Simulation summary

- HZO (Pc, No. 7), substitutional Sc impurity at the Hf site paired with a vacancy on the O sublattice (Sc_Hf–V_O), polar orthorhombic phase, Hf and Zr in alternate (001) planes, charge 0, spin 1/2, on the O site with 2 Hf and 1 Zr at a mean 2.11 Å, about C1 symmetry, nucleus: Sc with 6 O at 2.11 to 2.29 Å, part of the defect, 3.91 Å from the atom with the most spin: PBEsol on HSE06 geometries (remark: not checked against measurements) quadrupole coupling eQVzz/h of ⁴⁵Sc -24.2 MHz
- monoclinic zirconium oxide (P21/c, No. 14), substitutional Ga impurity at the Zr site paired with a substitutional Sc impurity at the Zr site (Ga_Zr–Sc_Zr), charge -1, spin 1/2, about C1 symmetry, nucleus: Sc with 7 O at 2.06 to 2.29 Å, part of the defect, 2.29 Å from the atom with the most spin: DD-PBE0 on HSE06 geometries (remark: not checked against measurements; this charge is never the stable one; the sign means little, as η is near 1) quadrupole coupling eQVzz/h of ⁴⁵Sc -13.0 MHz
- rutile stannic oxide (P42/mnm, No. 136), substitutional Sc impurity at the Sn site (Sc_Sn), charge 0, spin 1/2, about Cs symmetry, nucleus: Sc with 6 O at 2.02 to 2.26 Å, part of the defect, 2.26 Å from the atom with the most spin: HSE06 (remark: not checked against measurements) quadrupole coupling eQVzz/h of ⁴⁵Sc -21.3 MHz, field-gradient asymmetry η 0.09
- cubic yttrium(III) oxide (Ia-3, No. 206), substitutional Sc impurity at the Y site (Sc_Y), charge +1, spin 1/2, on the Y site with 6 O at a mean 2.28 Å, about C1 symmetry, nucleus: Sc with 6 O at 2.07 to 2.29 Å, part of the defect, 2.29 Å from the atom with the most spin: r2SCAN on HSE06 geometries (remark: not checked against measurements) quadrupole coupling eQVzz/h of ⁴⁵Sc -22.6 MHz